Calculated properties

r2SCAN predicts that ordered Mg0.8Zn0.2S0.4Se0.6 [No. 44] ((001) in-plane biaxial strain of +0.75%) (remark: without LO-TO splitting) has a top zone-centre optical mode of 367 cm-1.
r2SCAN+SOC gives sodium gallium indium bromide (NaGaIn2Br6) [No. 148] a ΔEf of -1.1 eV per atom.
rMS-RPBEl gives niobium vanadium fluoride (NbVF6) [No. 139] (remark: doubtful: the run may have ended in a false, metastable or unconverged electronic or spin state) a density of states within about 0.4 eV of the Fermi energy of 0.519 states/eV per atom and a largest local magnetic moment (spin contribution) of 2.437 μB.
PBEsol gives ordered BSi1.5Ge0.5P [No. 5] a directional harmonic mean hole mass ⟨1/mh*⟩⁻¹ of 0.276 m0, a Hill-averaged shear modulus GH of 92.14 GPa, a polycrystalline Young's modulus (Hill) of 219.8 GPa, a highest Gamma-point phonon wavenumber of the calculated cell of 758.7 cm-1, a ΔH_mix relative to BSi2P (I-42d) and BGe2P (I-42d) of 1.494 meV per atom and a Hill-averaged Poisson ratio of 0.193.
HSE06 gives potassium dichloroargentate (KAgCl2) [No. 115] a theoretical band gap of 1.5 eV.
mBEEF gives KSrIrH6 [F-43m] a cell volume per atom of 13 Å^3/atom.
SevenNet-0 (machine-learned potential) predicts that CuAuAgIn intermetallic [No. 131] has an elastic constant C44 of 8.99 GPa, a Hill-averaged Poisson ratio of 0.450, a polycrystalline longitudinal sound velocity of 3.215 km s⁻¹, a polycrystalline transverse sound velocity of 0.973 km s⁻¹ and a θD^el of 127.2 K.
AM05 predicts that ScAl2CNO [No. 166] (remark: doubtful: the gap is so narrow that the bands may be crossed or inverted) has a theoretical band gap of 0.1 eV.
PBEsol gives niobium osmium antimonide (NbOsSb) [No. 216] (remark: doubtful: the gap is so narrow that the bands may be inverted) a directional harmonic mean hole mass ⟨1/mh*⟩⁻¹ of 0.524 m0.
PBEsol gives barium bromide (Ba2Br5) [No. 72] ((001) in-plane biaxial strain of -2.25%) (remark: without LO-TO splitting) a top zone-centre optical mode of 151 cm-1.
r2SCAN gives HfZr2Cu [P4/mmm] a cell volume per atom of 20 Å^3/atom.
Measurements on Cu3PS4 (Pmn21) find a highest zone-centre phonon of 539 cm⁻¹ (298 K, A' mode, IR and Raman). r2SCAN gives copper thiophosphate (Cu3PS4) [No. 215] (remark: without LO-TO splitting) a top zone-centre optical mode of 435 cm-1.